First-principles data

formula & symmetry & experimental value & method & result \\
\hline
triclinic VCrCuO7 & P1 & - & r2SCAN+U & mass per unit volume 3.47 g/cm^3 \\
cubic AgTlCs2Cl6 & - & - & r2SCAN+rVV10 & mass per unit volume 4.52 g/cm^3; decomposition energy (negative if stable) -29 meV/atom; cohesive energy 3.05 eV per atom \\
monoclinic Sc5AuCu4O10 & C2/m & - & DFT-HSE06 & mass per unit volume 5.34 g/cm^3; decomposition energy (negative if stable) 36 meV/atom \\
tetragonal Cu5TlSe3 & P4/mmm & - & DFT-r2SCAN & mass per unit volume 7.83 g/cm^3; decomposition energy (negative if stable) 81 meV/atom; cohesive energy 3.39 eV per atom; total DOS at the Fermi energy 0.13 per eV per atom \\
monoclinic SnLuSbO6 & P2_1/c & - & DFT-r2SCAN & mass per unit volume 7.68 g/cm^3; decomposition energy (negative if stable) 46 meV/atom; cohesive energy 5.33 eV per atom \\
orthorhombic Li2SiTe3 & Cmc2_1 & - & r2SCAN+rVV10 & mass per unit volume 4.00 g/cm^3; decomposition energy (negative if stable) 33 meV/atom; cohesive energy 3.20 eV per atom \\
Al2V2Re2O15 & R32 & - & DFT-r2SCAN & mass per unit volume 3.90 g/cm^3; decomposition energy (negative if stable) -4 meV/atom; cohesive energy 5.89 eV per atom \\
orthorhombic sodium hydroxide & - & density 2.03 g/cm³ & r2SCAN+rVV10 & mass per unit volume 2.18 g/cm^3; decomposition energy (negative if stable) 14 meV/atom \\
A15 IrNb3 & - & density 11.52 g/cm³ & DFT-r2SCAN & mass per unit volume 11.46 g/cm^3; decomposition energy (negative if stable) -115 meV/atom; cohesive energy 7.09 eV per atom; total DOS at the Fermi energy 0.54 per eV per atom \\
hexagonal Rh3Th7 & P6_3mc & density 11.71 g/cm³ (D10_2, X-ray diffraction) & DFT-r2SCAN & mass per unit volume 11.77 g/cm^3; decomposition energy (negative if stable) -9 meV/atom; cohesive energy 6.40 eV per atom; total DOS at the Fermi energy 1.04 per eV per atom \\
RhIr2Te6 & P-1 & - & DFT-r2SCAN & mass per unit volume 9.11 g/cm^3; decomposition energy (negative if stable) 38 meV/atom; cohesive energy 4.05 eV per atom; total DOS at the Fermi energy 0.21 per eV per atom \\
hexagonal SnRhTh & P-62m & - & DFT-r2SCAN & mass per unit volume 11.11 g/cm^3; decomposition energy (negative if stable) -112 meV/atom; cohesive energy 5.83 eV per atom; total DOS at the Fermi energy 0.23 per eV per atom \\
half-Heusler PtTiSb & - & - & r2SCAN+rVV10 & mass per unit volume 10.09 g/cm^3; cohesive energy 5.33 eV per atom; total DOS at the Fermi energy 0.94 per eV per atom \\
ScRe2SiC & Cmcm & - & DFT-r2SCAN & mass per unit volume 10.23 g/cm^3; decomposition energy (negative if stable) 97 meV/atom; cohesive energy 6.62 eV per atom; total DOS at the Fermi energy 0.45 per eV per atom \\
BN & P3112 & BN (phase not stated): density 2.2 g/cm³ (vapour-deposited, anisotropic) & r2SCAN+D4 & mass per unit volume 2.29 g/cm^3; decomposition energy (negative if stable) -1246 meV/atom \\
K2PtF6 & Pnma & - & r2SCAN+rVV10 & mass per unit volume 4.48 g/cm^3; cohesive energy 3.86 eV per atom \\
tetragonal ZnTh2P2O2 & P-4m2 & - & r2SCAN+rVV10 & mass per unit volume 8.24 g/cm^3; decomposition energy (negative if stable) -13 meV/atom; cohesive energy 6.32 eV per atom \\
orthorhombic GaAuBa & Pnma & - & DFT-r2SCAN & mass per unit volume 8.62 g/cm^3; decomposition energy (negative if stable) 100 meV/atom; cohesive energy 3.40 eV per atom; total DOS at the Fermi energy 0.29 per eV per atom \\
monoclinic CuSrC & C2/m & - & DFT-r2SCAN & mass per unit volume 4.40 g/cm^3; cohesive energy 4.46 eV per atom; total DOS at the Fermi energy 0.413 per eV per atom \\
rhombohedral Ru5V2ZrGe2 & R-3m & - & DFT-r2SCAN & mass per unit volume 9.92 g/cm^3; decomposition energy (negative if stable) 31 meV/atom; cohesive energy 5.90 eV per atom; total DOS at the Fermi energy 0.46 per eV per atom \\
zincblende mercury selenide & F-43m & density 8.24 g/cm³ (tiemannite, calculated from X-ray cell), cohesive energy 80 kcal/mol & DFT-PBE & mass per unit volume 7.57 g/cm^3; cohesive energy 1.61 eV per atom; total DOS at the Fermi energy 0.01 per eV per atom \\
cubic Ga2Pd & Fm-3m & - & DFT-r2SCAN & mass per unit volume 7.86 g/cm^3; decomposition energy (negative if stable) 19 meV/atom; cohesive energy 3.69 eV per atom; total DOS at the Fermi energy 0.36 per eV per atom \\
Na7O2Cl3 & I4/mmm & - & DFT-r2SCAN & mass per unit volume 2.09 g/cm^3; decomposition energy (negative if stable) 183 meV/atom; cohesive energy 2.97 eV per atom \\
MgPt7 & Fm-3m & - & DFT-PBE & mass per unit volume 18.52 g/cm^3; cohesive energy 5.36 eV per atom; total DOS at the Fermi energy 1.25 per eV per atom \\